Within r2SCAN+rVV10, CaYNi2 (R3m) is found to have a hyperbolic bandwidth of 0.00 eV and an average interband contribution to Im(ε) in the 800–2500 nm range of 31.